DFT results

C13H11FeNO (space group P-1)
functional: r2SCAN+rVV10 shifted to the HSE06 gap
long-wavelength refractive index: 1.80
ion-clamped dielectric constant: 3.24
refractive index at 589 nm: 1.84
double refraction at long wavelengths: 0.124
birefringence at 589 nm: 0.150
Abbe number Vd: 30

C12H8Br2FeN4 (space group Pnnm)
functional: r2SCAN+rVV10
total magnetic moment per atom: 0.0 μB per atom

PuICl6 (space group C2/m)
functional: DFT-HSE06
calculated band-gap energy: 0.8 eV

Sr2Au3Zn4Al (space group P-4m2)
functional: DFT-r2SCAN
DOS at the Fermi level: 0.48 per eV per atom

SrSn2Bi2 (space group P21/m)
functional: r2SCAN+rVV10
R at λ = 450 nm: 67 %
R at λ = 550 nm: 64 %
R at λ = 633 nm: 66 %
R at λ = 650 nm: 67 %

Na2ZnSbH (space group P21/m)
functional: DFT-r2SCAN
electron effective mass in a direction tilted 5 degrees from the c axis: 0.25 m0
conduction-band effective mass along b: 0.39 m0
me* at 5° from the (100) plane normal: 2.4 m0

Zr3Ir2Sn3 (space group P-62m)
functional: DFT-r2SCAN
intraband plasma frequency: 3.62 eV
rms band velocity at the Fermi level: 4.19 ×10⁵ m/s
interconnect figure of merit ρλ: 17.0 ×10⁻¹⁶ Ω m²
plasma frequency along the direction where it is lowest: 3.59 eV
Drude plasma energy (maximum over directions): 3.69 eV
resistivity–mean free path product along the best axis: 16.6 ×10⁻¹⁶ Ω m²

CaCo3Ga2 (space group P6/mmm)
functional: DFT-r2SCAN
intraband plasma frequency: 3.54 eV
rms band velocity at the Fermi level: 4.04 ×10⁵ m/s
interconnect figure of merit ρλ: 17.0 ×10⁻¹⁶ Ω m²
plasma frequency along the direction where it is lowest: 3.03 eV
Drude plasma energy (maximum over directions): 4.38 eV
resistivity–mean free path product along the best axis: 12.3 ×10⁻¹⁶ Ω m²